Simulation summary

Experiment gives HfS2 (P-3m1) a band gap of 1.96 eV. AM05 gives HfS₂ (Pbca, orthorhombic) a computed band gap of 1.22 eV.

DFT (r2SCAN) gives Zn₃Sr₂Ge (Pmm2, orthorhombic) a computed band gap of 0.00 eV.

DFT (LDA) predicts that ZrSe (P63mc) has a computed band gap of 0.00 eV.

WC gives ordered Cs₀.₄Li₀.₆I (C2/m, monoclinic) (P = 8 GPa) a computed band gap of 3.13 eV.

optB88-vdW predicts that Rh2PdAl (P4/mmm) (on the lattice of Rh2CuAl) has a computed band gap of 0.00 eV.

DFT (LDA) gives CsHSe (I4mm, tetragonal) a computed band gap of 2.22 eV.

In experiments on unstrained MgSe (zinc blende, F-43m), the band gap is 4.05 eV (300 K). DFT (r2SCAN) gives MgSe (F4̄3m, cubic) (fixed MgPo cell) a computed band gap of 1.97 eV.

r2SCAN+D3(BJ) gives GaSeCl (P21/m) a computed band gap of 2.44 eV.

DD-r2SCANH gives ordered InSe₀.₅S₀.₅ (Cm, monoclinic) a computed band gap of 1.96 eV.

hybrid DFT (HSE06) predicts that ordered Sc₀.₅Ga₀.₅N (Pmm2, orthorhombic) has a computed band gap of 2.48 eV.

LAK gives AlY₃As₄ (R3m, rhombohedral) a computed band gap of 1.84 eV.

PBEsol+DMFT predicts that NiLaGe (P6̄m2, hexagonal) has a computed band gap of 0.00 eV.

AM05 predicts that AuTlI₂ (C2/m, monoclinic) (remark: doubtful: it relaxed to a cell whose proportions differ from the given one's by over 8%) has a computed band gap of 1.55 eV.

As measured, BeSe (F-43m) has a band gap of 4.2 eV. hybrid DFT (HSE06) predicts that B3 BeSe has a computed band gap of 3.52 eV.

HSE12s predicts that Cu₂IrTi (P4/mmm, tetragonal) has a computed band gap of 0.00 eV.

MS0 gives FrInTe2 (P63/mmc) (on the lattice of FrLuTe2) a computed band gap of 0.77 eV.

DFT (PBEsol) gives NbNaCs₂Se₄ (I4̄2m, tetragonal) a computed band gap of 1.73 eV.

hybrid DFT (HSE06) predicts that YLaO₃ (P3̄m1, trigonal) (uniaxial [0001] strain of +1%) has a computed band gap of 5.51 eV.

hybrid DFT (HSE06) gives Cu₂Ru (Immm, orthorhombic) (fixed AgCu₂ cell) a computed band gap of 0.00 eV.

hybrid DFT (HSE06) predicts that LaKSSe (R3m, rhombohedral) has a computed band gap of 3.19 eV.

WC predicts that PtPdTi₆ (Pm3̄, cubic) has a computed band gap of 0.00 eV.

DFT (r2SCAN) gives Mg3Nb2O8 (C2/m) (-4.5% uniaxial strain along [001], other dimensions held) a computed band gap of 4.87 eV.

DFT (LDA) gives VCsN₂ (Fd3̄m, cubic) a computed band gap of 0.56 eV.

DD-RSH-CAM+SOC gives ordered Mg₀.₄Cd₀.₄Hg₀.₂Te (R3m, rhombohedral) (P = 3 GPa) a computed band gap of 1.55 eV.

PBEsol+DMFT predicts that ordered Hf₀.₇₅Ti₀.₂₅P (P3m1, trigonal) has a computed band gap of 0.00 eV.

optPBE-vdW predicts that CrTe2 (Cmcm) has a computed band gap of 0.00 eV.

DFT (LDA) gives Al2Si2O7 (C2/m) a computed band gap of 5.39 eV.

revM06 gives ordered Ga₀.₂₅Al₀.₇₅P₀.₅As₀.₅ (Amm2, orthorhombic) (P = 4 GPa) a computed band gap of 3.18 eV.

As measured, Mg0.5Zn0.5O (alloy) has a band gap of 4.5 eV (film, metastable solid solution). hybrid DFT (HSE06) gives MgZnO2 (R3m) (+2.4% biaxial strain in the (10-10) plane) a computed band gap of 3.08 eV.

DD-RSH-CAM predicts that half-Heusler RhZrSb has a computed band gap of 1.36 eV.

hybrid DFT (HSE06) gives ordered InAl₀.₅Ga₀.₅BP₃ (P1, triclinic) a computed band gap of 1.23 eV.

optB88-vdW gives Mg2YAu2 (I4/mmm) a computed band gap of 0.00 eV.